First-principles data

When TiAu4Ag (C2/m) (on the lattice of HfAu4Ag) is calculated with HSE06 hybrid DFT, the calculated bandgap is 0.0 eV.

We ran HISS on trigonal TiZrHfS₆ (No. 156) (-1.5% uniaxial strain along [11-20]) and found that its calculated lowest direct bandgap is 1.643 eV.

We ran HSE06 hybrid DFT on trigonal NbTaV (No. 156) (remark: doubtful: it includes the strain energy of another functional's geometry) and found that its formation energy per atom is 0.1 eV/atom.

We ran HSE06 hybrid DFT on triclinic Li₄KCs₃O₄ (No. 1) and found that its calculated lowest direct bandgap is 2.814 eV.

When cubic CuPd₂Cd (No. 225) is calculated with DFT (PBEsol), the bulk elastic modulus is 157 GPa.

When tetragonal SiGe₉ (No. 119) (+1.6% uniaxial strain along [110]) is calculated with HSE06 hybrid DFT (remark: without LO-TO splitting), the highest optical phonon frequency at Γ is 400 1/cm.

When cubic SnNi₃N (No. 221) (-1.5% biaxial strain in the (111) plane) is calculated with optB88-vdW, the mean density of states in a window of roughly ±0.2 eV centred on E_F is 0.804 states/eV per atom, the strain-induced change in total energy is 2.374 meV atom⁻¹ and the average in-plane stress (tensile positive) is -2.524 GPa.

We ran DFT (PBEsol) on tetragonal InGaOs (No. 107) and found that its C44 is 117.6 GPa, its ν_H is 0.267, its v_L (polycrystal) is 4.606 km/s, its speed of sound (shear waves, polycrystal) is 2.596 km/s and its elastic-constant Debye temperature T_D is 340.2 K.